crystal  space group  case  method  strain along the (0001) plane normal [%]
Ga4As3Sb  R3m  -1.6% biaxial strain in the (0001) plane  DFT-r2SCAN  0.675
Ba2TiVS6  P-3m1  -1% isotropic strain within the (0001) plane  DFT-PBE  0.360
h-BN  -  +0.75% isotropic strain within the (0001) plane  rev-vdW-DF2  0.128
GaAlAsSb  P3m1  +2% isotropic strain within the (0001) plane  DFT (LDA)  -0.840
Ta2SiS2  R-3m  -0.5% isotropic strain within the (0001) plane  PBE+D3(BJ)  0.441
Ti5V2C2N5  R3m  +3% biaxial strain in the (0001) plane  DFT-PBE  -1.917
HfZr2Ti2N5  R3m  +0.8% biaxial strain in the (0001) plane  DFT-PBEsol  -0.635
GaAlN2  P3m1  -0.8% biaxial strain in the (0001) plane  DFT-r2SCAN  0.407
WNbS2Se2  P3m1  -3% biaxial strain in the (0001) plane  PBE+D3(BJ)  1.125
TaNb2C3  P-3m1  -1.6% isotropic strain within the (0001) plane  DFT-PBE  1.151
RuAu4  R-3m  +1.5% isotropic strain within the (0001) plane  DFT-PBE  -1.780
CsTiBr3  P63/mmc  +3% isotropic strain within the (0001) plane  DFT-PBEsol  -1.255
Li2Ca4ZnCd  R-3m  +3% isotropic strain within the (0001) plane  DFT-PBEsol  -1.607
GeBi3SbTe7  P3m1  +2.4% isotropic strain within the (0001) plane  r2SCAN+rVV10  -2.752
Hg4SSe3  P3m1  +1.2% isotropic strain within the (0001) plane  DFT-r2SCAN  -1.048
Y3Sc3InN7  R3m  +1.5% isotropic strain within the (0001) plane  DFT-PBEsol  -0.786
ScInGa2O6  P3m1  +0.5% isotropic strain within the (0001) plane  DFT-PBEsol  -0.384
wurtzite InAs  P63mc  -1% biaxial strain in the (0001) plane  DFT-PBEsol  0.574
VTaC2  R-3m  -0.5% biaxial strain in the (0001) plane  DFT-PBE  0.300
Mo7RuN8  P-3m1  -1% biaxial strain in the (0001) plane  DFT-PBEsol  0.580
Co4NiSi10  R-3m  +1% isotropic strain within the (0001) plane  DFT-PBEsol  -0.705
CsKCl2  R-3m  +1% isotropic strain within the (0001) plane  DFT-PBEsol  -1.102
VMoN2  P-3m1  +2.4% isotropic strain within the (0001) plane  DFT-PBEsol  -1.095
delta-WC  -  -1% isotropic strain within the (0001) plane  DFT-PBE  0.373